Computed values

Calculations on Ga2InPAs2 (Imm2) with PET-OMat-S (machine-learned potential) yield a ΔE_f of -0.31 eV per atom.

Calculations on HfNbN2 (P-6m2) with DFT (LDA) (remark: doubtful: it includes the strain energy of another functional's geometry) yield a ΔE_f of -1.64 eV per atom.

With PET-OMAD-S (machine-learned potential), we obtain for Ga2InSc3N6 (P3m1) a ΔE_f of -1.05 eV per atom.

Calculations on delafossite AlAuO2 (R-3m) (C2/m symmetry prior to optimization) with DFT-r2SCAN (remark: doubtful: it includes the strain energy of another functional's geometry) yield a ΔE_f of -2.13 eV per atom.

Calculations on InLuO3 (Pnma) with DFT-PBE yield a ΔE_f of -2.52 eV per atom.

Calculations on BVCSn (P3m1) with DFT-PBE (remark: doubtful) yield a ΔE_f of 0.24 eV per atom.

Calculations on HfAgS2 (R3m) with SevenNet-l3i5 (machine-learned potential) yield a ΔE_f of -0.92 eV per atom.

With DFT-PBEsol, we obtain for PdAu2Sn (Fm-3m) a ΔE_f of -0.16 eV per atom.

Calculations on Sn2Cu2AgNi3 (Pmm2) with DFT (LDA) (remark: doubtful: it includes the strain energy of another functional's geometry) yield a ΔE_f of -0.02 eV per atom.

Calculations on HfSnSi2O8 (Cm) with DFT-r2SCAN yield a ΔE_f of -2.75 eV per atom.

With PBE+D3(BJ), we obtain for Ti3SSe5 (P3m1) a ΔE_f of -1.18 eV per atom.

With DFT-PBE, we obtain for Rh2ReYSi2 (Cmmm) a ΔE_f of -0.71 eV per atom.

With PBE+D3, we obtain for zinc silicon nitride (ZnSiN2) (P3m1) (remark: doubtful: it includes the strain energy of another functional's geometry) a ΔE_f of -0.57 eV per atom.

With revTPSS, we obtain for Fe2PtNi9 (P4/mmm) (remark: doubtful: it includes the strain energy of another functional's geometry) a ΔE_f of -0.08 eV per atom.

Calculations on Heusler SnFeRu2 with DFT (LDA) yield a ΔE_f of 0.07 eV per atom.

Calculations on Ga2In2Se3Te (P3m1) with PET-OMat-S+D3(BJ) (machine-learned potential) yield a ΔE_f of -0.41 eV per atom.

Calculations on PdCo (P-3m1) with MACE-MPA-0 (machine-learned potential) yield a ΔE_f of 0.05 eV per atom.

With SevenNet-0 (machine-learned potential), we obtain for magnesium metasilicate (MgSiO3) (Imm2) (input geometry with Cm symmetry) a ΔE_f of -2.60 eV per atom. When MgSiO3 (enstatite (α1), Pbca) is measured, the formation enthalpy is -1550 kJ/mol (298 K).

Calculations on Sn2ScKO6 (Amm2) with SevenNet-l3i5 (machine-learned potential) yield a ΔE_f of -1.94 eV per atom.

With DFT (LDA), we obtain for In2NP (P3m1) a ΔE_f of -0.02 eV per atom.

Calculations on rock salt indium antimonide (Fm-3m) with PET-OMat-S (machine-learned potential) yield a ΔE_f of 0.04 eV per atom. In experiments on InSb (zincblende, F-43m), the formation enthalpy is -30.5 kJ/mol (300 K).

With MACE-MPA-0 (machine-learned potential), we obtain for SnSi5C4Ge2 (R3) a ΔE_f of 0.25 eV per atom.

With PET-OMat-S (machine-learned potential), we obtain for La7Rh3 (P63mc) a ΔE_f of -0.53 eV per atom.

Calculations on InAg4Ge (P-6m2) with PET-MAD-S 1.6 (machine-learned potential) yield a ΔE_f of 0.11 eV per atom.

Calculations on HfSeTe (P-6m2) with PBE+D3(BJ) yield a ΔE_f of -0.90 eV per atom.

Calculations on SnNaP (P63mc) with DFT-PBEsol yield a ΔE_f of -0.31 eV per atom.

Calculations on SnPb3I8 (P3m1) with DFT-r2SCAN (remark: doubtful: it includes the strain energy of another functional's geometry) yield a ΔE_f of -0.87 eV per atom.

With PBE+U, we obtain for Li5FeNi4O10 (R-3m) a ΔE_f of -1.59 eV per atom.

Calculations on NiCu2Li (P4/mmm) with PET-OMat-S (machine-learned potential) yield a ΔE_f of -0.03 eV per atom.

With SevenNet-0 (machine-learned potential), we obtain for TlAuO2 (P63/mmc) a ΔE_f of -0.48 eV per atom.

With PBE+U, we obtain for Co2Na2B2O7 (P-31c) a ΔE_f of -2.01 eV per atom.

With DFT-PBEsol, we obtain for CsLiNb2O6 (R32) a ΔE_f of -2.43 eV per atom.